DFT results

Crystal, Symmetry, Functional, Shear modulus [GPa], Young's modulus [GPa]
Mg2OSe, I-42d, r2SCAN, 27, 72
BaSr7Cr8O32, "P1, no. 1", r2SCAN, 28, 72
La3PBr3, "I4132, no. 214", r2SCAN, 19, 49
ordered Sc0.5Al0.5N, "Pna21, no. 33", r2SCAN, 67, 178
Eu2CdTl, "Fm-3m, no. 225", r2SCAN+rVV10, 21, 54
MgZr2O5, "Cmcm, no. 63", r2SCAN, 63, 166
Ca2Hf3O8, "C2/m, no. 12", r2SCAN, 55, 144
C15 ZrW2, -, PBEsol, 89, 236